Task: estimate the PBE+U result for neutral V_Ba in BaSrTi2O6 (space group P4mm) (40-atom supercell) (remark: doubtful: the moment doesn't fit the electron count, so bands are partly filled on this k-mesh).
Answer: cell spin magnetic moment 0.715 μ_B and largest atomic spin magnetic moment 0.055 μ_B

Q: What does GGA-PBE give for Nb2CN (space group P3m1)?
A: The unit-cell edge length a is 3.296 Å, the c-axis length is 5.823 Å, the ρ_calc is 6.422 g cm⁻³, the mean nearest-neighbour (NN) spacing is 2.031 Å and the minimum nearest-neighbour distance is 2.031 Å.

Task: estimate the PET-OMAD-S (machine-learned potential) result for ZrWN2 (space group P-6m2).
Answer: volume 13 A^3/atom

Q: What does GGA-PBEsol give for the (100) face of AgAl5 (space group C2/m) (t_film = 14.1 Å)?
A: The electron work function is 4.1 eV.

Q: What does HSE06@PBE give for a two-dimensional structure of ordered WSe1.5Te0.5 (space group Pmn21) (1-layer)?
A: The calculated minimum direct band gap is 1.996 eV.

Task: estimate the rev-vdW-DF2 result for a two-dimensional structure of WSTe (space group P-3m1) (3L).
Answer: calculated band-gap energy 0.4 eV

Task: estimate the HSE result for a sheet of Ge4H.
Answer: electron affinity (EA) 3.9 eV

Task: estimate the LDA result for the (010) surface of AuCuSn2 (space group Imm2) (5.3 Å film).
Answer: electron work function 4.5 eV